DFT results

| formula | space group | case | theory | atomic volume [Å³ per atom] |
|---|---|---|---|---|
| Hg3S4Zn | I-42m | - | Stillinger-Weber (force field) | 23.7 |
| CaPt2Y | P4/mmm | uniaxial [001] strain of -0.75% | r2SCAN meta-GGA | 21.1 |
| Al3As5Ga2 | Cm | at 4 GPa | GFN1-xTB (tight binding) | 21.4 |
| Hf2Sc9Zr | Immm | uniaxial [010] strain of -0.75% | HSEsol | 23.5 |
| AlAs2Ga3Sb2 | Amm2 | - | DFT-LDA | 25.1 |
| BaSi2Zn2 | I4/mmm | - | DFT (PBEsol) | 19.7 |
| In2NiPd | P4/mmm | - | DFT (PBEsol) | 16.1 |
| OSn2Ti6 | Fm-3m | - | r2SCAN+rVV10 | 15.9 |